First-principles data

| Compound | Space group | System | experiment | Method | Remark | Theoretical band gap [eV] |
|---|---|---|---|---|---|---|
| RhAl | P213 | on the lattice of PtAl | - | DFT (PBEsol) | - | 0.00 |
| KNaZn3O4 | Cm | +1.5% biaxial strain in the (001) plane | - | hybrid DFT (HSE06) | - | 2.86 |
| PdNiK4Se4 | C2/m | - | - | r2SCAN50 | - | 3.95 |
| Cd2NaCsP2 | P4mm | - | - | hybrid DFT (HSE06) | - | 0.84 |
| WC-type niobium mononitride | P-6m2 | +2.25% shear strain between [1-100] and [0001] | unstrained NbN (phase not stated): band gap 0 eV (a metal, no gap) | DFT (PBEsol) | - | 0.00 |
| C14H4I6N4 | P-1 | - | - | HSE06+D3(BJ) | - | 2.25 |
| β-calcium nitride | - | - | Ca3N2 (α, anti-bixbyite, Ia-3): band gap 1.55 eV | hybrid DFT (HSE06) | - | 1.74 |
| Zr4N2O5 | I4cm | - | - | DD-r2SCANH | - | 3.98 |
| AlCu3Ag4 | I4/mmm | on the lattice of Pt4Cu3Al | - | LAK | - | 0.00 |
| TaMoRu2Ni2Si6 | Cm | +2% uniaxial strain along [001] | - | DFT (PBEsol) | - | 0.00 |
| Mg5CdTe6 | P3m1 | - | - | MVS | - | 3.23 |
| TiSnPtSe6 | P312 | at 4 GPa | - | B3LYP | doubtful: the k-points may have missed a band edge, or a crossing of bands | 0.65 |
| Fe6TiGe4Si2 | P6/mmm | -1.5% uniaxial strain along [1-100] | - | HSEsol | - | 0.00 |
| Ti2Ta2Nb2C3 | C2/m | - | - | DFT (PBEsol) | - | 0.00 |
| SbSO | I4/mmm | at 2 GPa | - | DFT (r2SCAN) | - | 0.00 |
| ordered Sn0.25Si0.75Pb2 | P3m1 | - | - | mBEEF | - | 0.00 |